Computed values

At the HISS level, Si on Al's site next to a vacancy of Al in wurtzite AlN in P63mc (net spin 2 μB at charge 0 and 1 μB at charge -1) (remark: this method missed its lab check) shows a (0/-) thermodynamic transition level above the valence band edge of 2.51 eV and a (0/-) thermodynamic transition level below the conduction band edge of 4.11 eV.
According to r²SCAN+rVV10 on rescaled r²SCAN geometries, oxygen in an interstitial position in hexagonal AlCV2 in P6_3/mmc, no. 194 (p(H2O) = p(H2) = 1 bar, assuming no compound formation) (remark: not checked against measurements; beyond the dilute limit, so only a formal value) has a log₁₀ solubility of O (O/host atomic ratio) at 100 °C of 12.6, a log₁₀ solubility of O (O/host atomic ratio) at 400 °C of 5.7 and a log₁₀ solubility of O (O/host atomic ratio) at 800 °C of 2.7.
At the harmonic transition-state theory on r²SCAN+rVV10//rev-vdW-DF2 level, the reaction Rh(C2H4)2(Cp)* → Rh(cyclo[CCHCHCHCH])(C2H4)2* + H* on Al/Rh-terminated RhAl(110) (remark: the same calculation in rev-vdW-DF2 missed its lab check on barriers; an adsorbate's ring lies on the surface, and has nearly left its metal) shows a log₁₀(k_−1/s⁻¹), reverse step, per site with θ = 1 for each reacting adsorbate, T = 300 °C of -2.9.
At the ωB97M-V/SMD//B3LYP-D4 level, the aqueous oxidation of the Si-Si bond of SiH(SiH3)(OH)-SiH3 (a silicon cluster model) by H2O2 with F⁻ (1 mol dm⁻³ preassociated etchant, 3 further water molecules treated explicitly, oxidation in more than one elementary step) (remark: this method missed its lab check) shows an electronic complexation energy (reactant complex minus separated reactants) of -46.8 kJ/mol, a TS1 electronic energy relative to infinitely separated reactants (Si-O bond forming, H transferring) of 24.9 kJ/mol, an electronic energy of the adduct intermediate relative to the separated reactants of -4.5 kJ/mol, a second-TS electronic energy referenced to the separated reactants, Si-O forms, Si-Si breaks, O-O breaks and H transfer of 21.6 kJ/mol and an Eel(product complex) − Eel(separated reactants) of -572.1 kJ/mol.
According to r²SCAN, Cl on S's site next to interstitial H in 2H-WS2 in P63/mmc (2H polytype, at the measured lattice, charge 0, Cs symmetry, local vibrational mode: the 4th highest of 6, mostly of atoms other than the defect's H, in a phonon gap) (remark: its lab check passed, but had no case like this) has an isotope shift of the harmonic wavenumber for ³⁷Cl in place of ³⁵Cl at a Cl 1.85 Å from the defect's H of -5.8 cm^-1.
At the r²SCAN level, a Ga atom (bonded to 4 O; 3.92 Å from the defect) at interstitial H (charge -1; as a hydroxyl; nearest metals In at 2.6 Å, In at 2.7 Å, In at 2.7 Å, In at 2.8 Å and In at 2.9 Å) in amorphous In-Ga-Zn-O (In:Ga:Zn = 2:3:1) (remark: such values missed their lab check; a learned potential made the glass; it may ionize in a larger cell; metals trap two of the electrons, and in HSE06 such forms are almost never as stable as charge +1; includes a lasting rearrangement of the glass) shows a gallium-71 quadrupolar coupling C_Q of -12.4 MHz and an asymmetry ηQ of the quadrupole coupling tensor of 0.49.
At the r²SCAN level, an O vacancy near the interface of amorphous La2O3 on amorphous HfO2 (0.4 Å into the amorphous HfO2 from interface 2, at a site bonded to 3 Hf + 1 La) (remark: one site in one model; the glass itself may hold the carrier; the same calculation in HSE06 missed its lab check) shows an ε(0/-1) − E_VBM, a-La2O3 of 3.40 eV.
According to rev-vdW-DF2//r²SCAN+rVV10, the reaction H(g) + SiH3* → SiH2* + H2(g) (abstraction by a radical) at a surface Si atom on 3C-SiC(001)-2×1 with H on all other surface sites (H adsorbed on a neighbouring Si atom, 1.52 nm² slab cell) (remark: not checked against measurements) has an E_rxn (separated products vs. separated reactants) of -0.94 eV, an energy of reaction from isolated reactants to adsorbed products, before any product desorbs of -0.98 eV and an energy cost of desorbing the gaseous product from the surface of 0.04 eV.
According to r²SCAN on r²SCAN+rVV10 geometries, the reaction Zn-O + H2 → Zn-H + H-O of one molecule with one Zn-O bond in non-crystalline Zn2SiO4 (at one 2.01 Å Zn–O bond chosen for a low-energy product, with the attacked Zn bonded to 5 O and the leaving O bonded to 1 Si and 2 Zn at 95° and 140° to the bond) (remark: not checked against measurements; a learned potential made the glass; the search is unsure in glasses with a metal) has an E(pre-reaction complex) − E(empty glass) − E(free molecule) of 0.00 eV.
At the r²SCAN level, an O atom (neighbours Ga at 1.85 Å (which has 3 O), Ga at 1.89 Å (4 O), Ga at 1.90 Å (5 O); 2.15 Å from the defect) at an O vacancy holding one H (charge +1; as H on metal; the missing O was bonded to 3 Ga; nearest metals Ga at 1.7 Å, Ga at 1.9 Å, Ga at 2.4 Å, Ga at 3.6 Å and Ga at 3.8 Å) in amorphous In-Ga-Zn-O (In:Ga:Zn = 1:4:1) (remark: such values missed their lab check; a learned potential made the glass) shows a ¹⁷O quadrupole coupling constant (C_Q) of 6.24 MHz and an asymmetry ηQ of the quadrupole coupling tensor of 0.04.
According to rev-vdW-DF2//r²SCAN+rVV10, the removal of one surface atom as InBr3(g) on clean InP(110) surface after uptake of 10.9 Br atoms/nm² (A = 1.47 nm² per surface cell) (remark: not checked against measurements; a rebuilt layer, which a real surface needn't reach; an upper bound) has a minimum removal energy over the sites sampled, any ligands coming from the surface of 1.94 eV.
According to r²SCAN, a pair of substitutional manganese (replacing molybdenum) and interstitial oxygen atoms in cubic Mo in Im-3m, no. 229 (supercell, N_sites = 108) has a Mn–O distance in the lowest-energy configuration found of 1.88 Å.
According to ωB97M-V//ωB97X-D3(BJ), gaseous TeMePh (name: methyl(phenyl)tellurium) (remark: not checked against measurements; the ion is at best metastable) has an adiabatic electron affinity (anion is a weakly bound complex of fragments) of -0.01 eV and a vertical electron detachment energy of the weakly bound anionic fragment complex of 2.12 eV.
At the r²SCAN level, rhenium diffusing by the vacancy mechanism in cubic Al2Pt in Fm-3m, no. 225 (on the Al sublattice, in a pair with one Al vacancy) (remark: a structure wasn't relaxed in its final electronic state) shows a net atomic charge of Re from Bader analysis, lowest-energy state of -1.90 e, a μ(Re) in the lowest-energy state of 0 μ_B, a relaxation volume Ω_rel of the lowest-energy state of -7.9 Å3, a shortest Re-Al distance in the lowest-energy state of 2.59 Å and a shortest Re-Pt distance in the lowest-energy state of 2.91 Å.
According to r²SCAN-D4/SMD//B3LYP-D4, the aqueous cleavage of the Si-O bond of SiF-O at a bridgehead of the cage Si(OSiH2O)3SiH (a cluster model of SiO2) by HF with H3O⁺ (microsolvated by 3 additional H2O, c(preassociated etchant) = 1 mol/L, associative path) (remark: this method missed its lab check) has a G_rel of the reactant complex (RC) at 25 °C, with the infinitely separated reactants set to zero of 36.4 kJ/mol, a G_rel of the Si–F bond-forming, H-transfer transition state TS1 (25 °C, zero at separated reactants) of 67.6 kJ/mol, a free energy of intermediate 1 (adduct) at 25 °C with respect to the separated reactants of 54.6 kJ/mol, a Gibbs energy ΔG of the 2nd intermediate (addition complex) relative to the infinitely separated reactants at 25 °C of 51.3 kJ/mol and a ΔG of the product complex vs. separated reactants (25 °C) of 12.2 kJ/mol.
According to HSE, Ca on Hf's site next to Ta on Hf's site in monoclinic HfO2 in P21/c (in its lowest form at each charge) (remark: not checked against measurements) has a defect relaxation volume in charge state -1 at EF = E_VBM of 3.9 Å3, a relaxation volume for q = -1, EF at the CBM of 3.8 Å3, a change in formation energy per unit tensile biaxial strain in the (001) plane for charge state -1 with the Fermi level at the valence band maximum of -114 meV/% and a strain derivative of the defect formation energy under uniaxial tension along [100], charge state -1, Fermi level at the VBM of -69 meV/%.
According to r²SCAN+rVV10, the etch step PF3(g) → F (on 1 Al) + PF2 (on 2 Al and 1 O) (PF3 breaking its P-F bond) on bare α-Al2O3(1-102) (1.22 nm² cell) (remark: the saddle covers only a later part of the step; charges from the smooth valence density) has a sum of the Bader charges of the atoms from the gas phase at the TS of -0.16 e.
At the rev-vdW-DF2//r²SCAN+rVV10 level, HF-loaded (1.0 per nm²) GaN(10-10) with one OH bound to each top Ga and one H bound to each top N (A = 0.99 nm² per surface cell) (remark: a rebuilt layer, which a real surface needn't reach) shows a vacuum level offset between the modified and unmodified surfaces (modified minus unmodified), referenced to the bulk-like region of the slab of 0.06 eV.
According to r²SCAN on HSE06 geometries, Al on Si's site next to P on Si's site in HfSiO4 in I41/amd (charge +1, spin 1/2, about Cs symmetry, nucleus: Hf with 8 O at 2.06 to 2.29 Å, 2.2 Å from the atom with the most spin) (remark: the isotropic part lacks core polarization) has an isotropic hyperfine coupling constant of ¹⁷⁷Hf of -13.1 MHz and an axial part (A∥ − A_iso)/2 of the ¹⁷⁷Hf hyperfine tensor of -0.69 MHz.
According to rev-vdW-DF2//r²SCAN+rVV10, the reaction O(surface) + Cl2(g) → 2 Cl(surface) + 1/2 O2(g) on initially clean m-WO3(001) after O → 2 Cl exchange at 0.9 O sites per nm² (A = 1.08 nm² per surface cell) (remark: not checked against measurements) has a mean reaction energy between zero coverage and this coverage of 0.42 eV.
At the PBEsol ΔSCF on r²SCAN geometries level, a substitutional gold impurity in Ge (at the measured lattice, charge +1, atom: Ge with 1 Au at 2.41 Å and 3 Ge at 2.44 Å, 2.4 Å from the defect) (remark: such values missed their lab check; the ground state's spin is unsure; one k-point can split like atoms by about 0.3 eV; less sure, as charge may have moved towards the hole) shows a Ge 2p XPS chemical shift relative to the defect-free host of -0.40 eV.
According to B3LYP-D4/C-PCM, the second intermediate in the aqueous oxidation of the Si-Si bond of Si(SiH3)3-SiH3 (a cluster model of silicon) by H2O2 with HF (3 further explicit waters, etchant at 1 mol/L, its parts already together, multistep oxidation; at this point: with the bond broken and nothing in its place) has a silicon–silicon separation along the bond to the leaving group of 3.364 Å.
According to LAK on r²SCAN geometries, a Ga atom (bonded to 4 O; to 5 O without the defect; 2.30 Å from the defect) at an O vacancy with one H 3.0 Å away (charge -1; as H on metal; the missing O was bonded to 3 Ga; the metals nearest to the vacant site are Ga at 1.5 Å, Ga at 1.8 Å, Ga at 2.3 Å, Ga at 3.2 Å and Ga at 3.5 Å) in amorphous Ga2O3 (a-Ga2O3) (remark: such values missed their lab check; a learned potential made the glass; metals trap two of the electrons) has a gallium-71 quadrupolar coupling C_Q of 40.0 MHz.
At the PBEsol ΔSCF on HSE06 geometries level, an Al atom (bonded to 4 O at 1.75 to 1.79 Å; 3.2 Å from the defect's centre; 1.7 Å into the amorphous Al2O3 from the interface) at a Si dangling bond (backed by two Si and one O) with P in place of the Si (charge -1; spin moment 1 μB; 0.8 Å into the Si from the interface) in a stack of Al2O3 film on the Si(001) substrate (remark: atoms' shifts narrowly missed their lab check; one small model of the interface; the mean of any spin-split line; includes a wider rearrangement of the stack; the frozen core made Al's shifts 12% off in test molecules) shows an Al 2p BE shift (reference: mean peak position inside the amorphous Al2O3, defect absent) of -1.33 eV.